MACE-MPA-0 (machine-learned potential) predicts that SnO2 in P3121 has an energy relative to the P6222 structure of -47.24 meV/atom. r2SCAN gives MoSi2 in Fm-3m (remark: doubtful: it includes the strain energy of another functional's geometry) an energy relative to the P6222 structure of 824.5 meV/atom. vdW-DF-C09 predicts that Mg2Ni in Fm-3m (remark: doubtful: it includes the strain energy of another functional's geometry) has an energy relative to the P6222 structure of 308.8 meV/atom. PBE+D3(BJ) predicts that quartz (SiO2) in P3121 has an energy relative to the P6222 structure of -12.51 meV/atom. PBEsol gives fluorite CdF2 an energy relative to the P6222 structure of -273.9 meV/atom. AM05 gives argutite (GeO2) (remark: doubtful: it includes the strain energy of another functional's geometry) an energy relative to the P6222 structure of -102.5 meV/atom. rSCAN predicts that tetragonal WSi2 in I4/mmm (remark: doubtful: it includes the strain energy of another functional's geometry) has an energy relative to the P6222 structure of -61.20 meV/atom. PBE gives SiSe2 in P42/mnm an energy relative to the P6222 structure of 133.0 meV/atom. Buckingham (force field) predicts that rutile TiO2 in P42/mnm has an energy relative to the P6222 structure of -517.9 meV/atom. PBEsol predicts that LuPO4 in P6422 has an energy relative to the P6222 structure of 0.00 meV/atom.